Task: estimate the r2SCANh result for Ta₂Zn₂O₇ [C2/m].
Answer: ΔH_f -2.50 eV/atom

Q: What does r²SCAN give for Ge₆₄N [Cm] (without spin polarization)?
A: The ΔH_f is 0.04 eV/atom.

Task: estimate the r²SCAN result for Ca3Al3N5 [P-1].
Answer: ΔH_f -1.40 eV/atom

Task: estimate the r²SCAN result for NiVB [Pnma].
Answer: ΔH_f -0.58 eV/atom